Crystal & Case & Method & Remark & log10 of the reactive sticking coefficient at 300 °C, neglecting site blocking by the layer \\
\hline
reaction Mo((CH3)3CN)2(N(CH3)2)2* → Mo((CH3)3CN)(N(CH3)2)2* + (CH3)3CN* on Mo(321) precovered with 3.0 N(CH3)2 per nm² & 1.67 nm² cell & harmonic transition-state theory on r2SCAN+rVV10//rev-vdW-DF2 & the same calculation in rev-vdW-DF2 missed its lab check on clean surfaces' barriers; the saddle has no imaginary mode on a rigid slab; any barrier to entering the layer is left out; may be too fast, as any rise to the separated fragments isn't counted & -14.1 \\